formula	symmetry	case	theory	remark	result
(100)-oriented triclinic AuSb₂F₁₂ surface	P-1	F-terminated, with 2 F beneath	r2SCAN+rVV10	-	average surface stress (f_xx + f_yy)/2 (positive in tension) 0.1 N/m
(0001)-oriented trigonal BiRu₂O₆ surface	P-31m	terminated by 3 O, with 2 Ru beneath, from the bulk band edges	r2SCAN meta-GGA	-	ionization potential (IP) 7.92 eV
gallium mononitride	-	vacancy-assisted diffusion of substitutional yttrium on gallium sites, 3- charge state	RPA+ on HSE06's orbitals	this method missed its lab check	energy barrier for diffusion within the (0 0 1) plane 2.60 eV
(0001)-oriented trigonal LaScPt₂Si₂ surface	P-3m1	terminated by a half-occupied layer of La, with PtSi beneath	r2SCAN meta-GGA	-	surface energy γ 1.50 J m⁻²